Simulation summary

formula, symmetry, case, method, remark, anisotropic component (A∥ − A_iso)/2 of the ⁹¹Zr hyperfine tensor [MHz]
ordered Hf₀.₅Zr₀.₅O₂, "Pc, monoclinic", "O-site vacancy adjacent to a Sr-for-Hf substitution, polar orthorhombic phase, Hf and Zr in alternate (001) planes, charge +1, spin 1/2, on the O site with 2 Hf and 1 Zr at a mean 2.11 Å, about C1 symmetry, nucleus: Zr with 7 O at 2.06 to 2.29 Å, 2.09 Å from the atom with the most spin", PBEsol on HSE06 geometries, this charge is never the stable one; the isotropic part lacks core polarization, 0.40
monoclinic zirconium dioxide, "P2₁/c, monoclinic", "Si-for-Zr substitution adjacent to a C-for-O substitution, charge -1, spin 1/2, on the O site with 4 Zr at a mean 2.21 Å, about C1 symmetry, nucleus: Zr with 6 O at 2.04 to 2.30 Å and 1 C at 2.38 Å, 2.38 Å from the atom with the most spin", DFT-HSE06, this charge is never the stable one; the isotropic part lacks core polarization, -11.0
monoclinic hafnia, "P2₁/c, monoclinic", "Zr-for-Hf substitution adjacent to a N-for-O substitution, charge 0, spin 1/2, on the O site with 3 Hf at a mean 2.08 Å, about C1 symmetry, nucleus: Zr with 6 O at 2.04 to 2.25 Å and 1 N at 2.19 Å, part of the defect, 2.19 Å from the atom with the most spin", DD-PBE0 on HSE06 geometries, this charge is never the stable one; the isotropic part lacks core polarization, 0.56
zircon-type ZrSiO₄, -, "N-for-O substitution adjacent to a F-for-O substitution, charge -1, spin 1/2, about Cs symmetry, nucleus: Zr with 7 O at 2.15 to 2.32 Å and 1 F at 2.26 Å, with the most spin", r²SCAN on HSE06 geometries, "hardly checked against measurements for such a metal; this charge is never the stable one; the orbital term is left out, and may be large; the isotropic part lacks core polarization; in a test radical the isotropic part was over 25% off the all-electron value", 22.8